Q: What does DFT (PBEsol) give for Pd₂Ti (I4/mmm, No. 139)?
A: The density of states within about 0.2 eV of the Fermi level is 0.681 states/eV per atom and the mean Fermi velocity is 3.352 10⁵ m/s.

Q: What does rev-vdW-DF2 give for the (100) facet of Pt₂TiScCa (I-4m2, No. 119) (8.7 Å film)?
A: The density of states within about 0.2 eV of the Fermi level is 1.183 states/eV per atom.

Q: What does r2SCAN meta-GGA give for the (11-20) facet of NiCo₃ (R-3m, No. 166) (6.1 Å film)?
A: The density of states within about 0.2 eV of the Fermi level is 0.819 states/eV per atom, the spin polarisation near the Fermi level is -71.07 % and the largest spin moment on one atom is 2.094 μB.

Q: What does HSE12 give for SnAg₂La (P6₃/mmc, No. 194)?
A: The density of states within about 0.2 eV of the Fermi level is 0.592 states/eV per atom.

Task: estimate the optB88-vdW result for a (110) thin film of Pd₄Nb₅As₄ (about 7 Å thick).
Answer: density of states within about 0.2 eV of the Fermi level 0.464 states/eV per atom

Task: estimate the DFT (PBEsol) result for a (100) film of BaRuZnP (about 8 Å thick (on the ordered crystal's own axes), with Ni for the outermost Ru).
Answer: density of states within about 0.2 eV of the Fermi level 0.463 states/eV per atom

Q: What does HSE06 hybrid DFT give for the (110) facet of Ni₂WTi₃ (P4/mmm, No. 123) (4.4 Å film) (remark: doubtful)?
A: The density of states within about 0.2 eV of the Fermi level is 0.825 states/eV per atom.

Task: estimate the DFT-LDA result for Al₄Co₅Cr (P4/mmm, No. 123).
Answer: density of states within about 0.2 eV of the Fermi level 1.164 states/eV per atom and largest spin moment on one atom 0.000 μB

Q: What does DFT (PBEsol) give for the (100) facet of RhLaNP (P4/nmm, No. 129) (7.8 Å film)?
A: The density of states within about 0.2 eV of the Fermi level is 0.573 states/eV per atom.

Q: What does r2SCAN+rVV10 give for Ba2IrNiZn6 (R-3m)?
A: The density of states within about 0.2 eV of the Fermi level is 0.298 states/eV per atom.

Task: estimate the DFT (PBEsol) result for the (11-20) facet of SnNi₂ (P6₃/mmc, No. 194) (8.5 Å film).
Answer: density of states within about 0.2 eV of the Fermi level 0.740 states/eV per atom

Task: estimate the HSE06 hybrid DFT result for TiTa2Ru4Al (P4/mmm).
Answer: density of states within about 0.2 eV of the Fermi level 0.312 states/eV per atom

Task: estimate the SG4 result for the (110) facet of In₂RuMg (Cmcm, No. 63) (9.7 Å film).
Answer: density of states within about 0.2 eV of the Fermi level 0.675 states/eV per atom

Q: What does HSE06 hybrid DFT give for AlZn₂AgLa₄ (R-3m, No. 166)?
A: The density of states within about 0.2 eV of the Fermi level is 0.803 states/eV per atom.

Q: What does r2SCAN meta-GGA give for a (100) thin film of AlGa₃Ba (about 11 Å thick, with Mg for the outermost Al) (remark: doubtful)?
A: The density of states within about 0.2 eV of the Fermi level is 0.453 states/eV per atom.

Q: What does HISS give for the (010) surface of Ba6PdAg5 (Cmmm) (16.7 Å film)?
A: The density of states within about 0.2 eV of the Fermi level is 0.805 states/eV per atom.

Q: What does DFT (PBEsol) give for Sn₄Fe (P4/mcc, No. 124) (remark: doubtful)?
A: The density of states within about 0.2 eV of the Fermi level is 0.446 states/eV per atom.

Q: What does BEEF-vdW give for the (001) facet of TiNiSi-type PtTiGe (15.0 Å film)?
A: The density of states within about 0.2 eV of the Fermi level is 0.622 states/eV per atom.

Task: estimate the BEEF-vdW result for the (110) surface of MgAu2Bi (P4/mmm) (12.1 Å film) (remark: doubtful).
Answer: density of states within about 0.2 eV of the Fermi level 0.323 states/eV per atom

Task: estimate the rev-vdW-DF2 result for the (110) facet of Mo₈Ti (I4/mmm, No. 139) (13.3 Å film) (remark: doubtful).
Answer: density of states within about 0.2 eV of the Fermi level 0.798 states/eV per atom

Q: What does DFT (PBEsol) give for the (110) facet of Au₄Nb (I4/m, No. 87) (4.5 Å film)?
A: The density of states within about 0.2 eV of the Fermi level is 0.902 states/eV per atom.

Task: estimate the r2SCAN meta-GGA result for the (010) surface of Y5HfP6 (C2/m) (5.9 Å film).
Answer: density of states within about 0.2 eV of the Fermi level 0.338 states/eV per atom

Q: What does HSE06 hybrid DFT give for Co3Ga4 (R-3m)?
A: The density of states within about 0.2 eV of the Fermi level is 0.480 states/eV per atom.

Q: What does optB86b-vdW give for the (100) facet of Mn₂YSi₂ (I4/mmm, No. 139) (3.8 Å film)?
A: The density of states within about 0.2 eV of the Fermi level is 0.841 states/eV per atom and the largest spin moment on one atom is 2.538 μB.

Q: What does r2SCAN meta-GGA give for the (110) facet of AlRu₂Ce₂ (Cmce, No. 64) (10.1 Å film) (remark: doubtful: the cells may differ in a second way, such as a distortion that only some of them made, so their differences needn't come from the stated change)?
A: The density of states within about 0.2 eV of the Fermi level is 1.242 states/eV per atom.

Task: estimate the r2SCAN meta-GGA result for the (110) facet of CuNb₅ (P4/mmm, No. 123) (9.3 Å film).
Answer: density of states within about 0.2 eV of the Fermi level 1.004 states/eV per atom

Q: What does r2SCAN meta-GGA give for BaPd2Sn2 (P4/nmm)?
A: The density of states within about 0.2 eV of the Fermi level is 0.540 states/eV per atom.

Q: What does r2SCAN meta-GGA give for Ti₃Se₂ (I4/mmm, No. 139)?
A: The density of states within about 0.2 eV of the Fermi level is 0.417 states/eV per atom.

Task: estimate the r2SCAN+SOC result for Sn₂GaAu₂ (Cmc2₁, No. 36).
Answer: density of states within about 0.2 eV of the Fermi level 0.247 states/eV per atom

Task: estimate the HSE06 hybrid DFT result for a (110) thin film of CuAgLa₂ (about 8 Å thick).
Answer: density of states within about 0.2 eV of the Fermi level 0.858 states/eV per atom

Q: What does DFT (PBEsol) give for the (100) surface of Y3Ge2 (P4/mbm) (7.5 Å film)?
A: The density of states within about 0.2 eV of the Fermi level is 1.300 states/eV per atom.

Task: estimate the HSE06 hybrid DFT result for a (100) thin film of Al₂GaAuLa (about 9 Å thick ({100} on the underlying tetragonal axes), with In for the outermost Al).
Answer: density of states within about 0.2 eV of the Fermi level 0.388 states/eV per atom